compound & space group & method & remark & formation energy per atom [eV atom⁻¹] \\
\hline
Ga4Cd & C2/m & OFR2 & doubtful: it relaxed to a cell whose proportions differ from the given one's by over 8% & 0.06 \\